When CsCdHgGaSe4 (space group No. 5) is calculated with SevenNet-0 (machine-learned potential) (remark: doubtful: the cell and its end members may not have kept one structure), the energy of mixing from CsHg2GaSe4 and CsCd2GaSe4 in the I222 structure is 18.21 meV/atom.